Computed values

BLYP gives Ni₃Nb [#59] (+1.6% (010) biaxial strain) a near-Fermi-level density of states (DOS, window half-width ≈ 0.2 eV) of 0.696 states/eV per atom, a strain energy E_s of 6.277 meV/atom and an average in-plane stress (tensile positive) of 5.056 GPa.
PBEsol+SOC predicts that NiIrMnMo [#47] (remark: doubtful) has a near-Fermi-level density of states (DOS, window half-width ≈ 0.2 eV) of 0.684 states/eV per atom, a largest single-site spin moment (m_max) of 2.268 Bohr magnetons and a largest absolute orbital contribution to an atom's magnetic moment of 0.036 Bohr magnetons.
HSE06 hybrid DFT gives ZnTiZr₄ [#123] a near-Fermi-level density of states (DOS, window half-width ≈ 0.2 eV) of 1.041 states/eV per atom.
HSE06 hybrid DFT predicts that Mo₂W₂NbTa₃ [#25] has a near-Fermi-level density of states (DOS, window half-width ≈ 0.2 eV) of 0.614 states/eV per atom.
GGA-PBEsol predicts that Cr₃V₂ [#139] has a near-Fermi-level density of states (DOS, window half-width ≈ 0.2 eV) of 0.638 states/eV per atom, a modulus of rigidity (Hill average) of 88.98 GPa, a polycrystalline Young's modulus (Hill) of 238.4 GPa, an elastic stiffness c11 of 459.3 GPa, an elastic stiffness c12 of 140.8 GPa and an elastic stiffness c13 of 145.8 GPa.
BEEF-vdW gives PtCaAsN [#129] a near-Fermi-level density of states (DOS, window half-width ≈ 0.2 eV) of 0.480 states/eV per atom.
HSE06 hybrid DFT predicts that B2 RuSi (-3.6% strain along [111], no Poisson relaxation) has a near-Fermi-level density of states (DOS, window half-width ≈ 0.2 eV) of 0.118 states/eV per atom, a strain energy E_s of 23.28 meV/atom and a uniaxial stress (+ tensile, − compressive) of -17.53 GPa.
r²SCAN+SOC predicts that CuNiIr [#107] (under an applied pressure of 2.5 GPa) has a near-Fermi-level density of states (DOS, window half-width ≈ 0.2 eV) of 1.232 states/eV per atom and an average v_F of 2.548 10⁵ m/s.
GGA-PBEsol gives Ag [Fm-3m] a near-Fermi-level density of states (DOS, window half-width ≈ 0.2 eV) of 0.263 states/eV per atom, an average v_F of 14.19 10⁵ m/s, a direction-averaged ω_p of 9.197 eV and a ρ × λ (directional average) of 8.363 10⁻¹⁶ Ω m². Experiment gives it a plasma energy of 9.2 eV (optical constants).
r2SCAN meta-GGA gives YLa₂Ag [#119] (cell parameters taken from MgLa₂Y) (remark: doubtful: the average over energy may be far from the value at the Fermi level itself, and can even change the other way) a near-Fermi-level density of states (DOS, window half-width ≈ 0.2 eV) of 1.687 states/eV per atom.
WC gives AuPt₅ [#189] (cell parameters taken from Pt₅Cu) a near-Fermi-level density of states (DOS, window half-width ≈ 0.2 eV) of 1.597 states/eV per atom.
r²SCAN+SOC predicts that Sr2PtAl [R3m] (+1% uniaxial strain along [11-20]) has a near-Fermi-level density of states (DOS, window half-width ≈ 0.2 eV) of 0.776 states/eV per atom and an average v_F of 4.222 10⁵ m/s.
TM predicts that Ag2Cu [I4/mmm] has a near-Fermi-level density of states (DOS, window half-width ≈ 0.2 eV) of 0.284 states/eV per atom and an average v_F of 10.46 10⁵ m/s.
OFR2 predicts that Hf2Zr2CN3 [Pmmm] has a near-Fermi-level density of states (DOS, window half-width ≈ 0.2 eV) of 0.305 states/eV per atom.
HSE06 hybrid DFT predicts that GaInPSb [#160] has a near-Fermi-level density of states (DOS, window half-width ≈ 0.2 eV) of 0.036 states/eV per atom.
HSE06 hybrid DFT gives AuNiTe [#216] a near-Fermi-level density of states (DOS, window half-width ≈ 0.2 eV) of 0.379 states/eV per atom and an average v_F of 8.329 10⁵ m/s.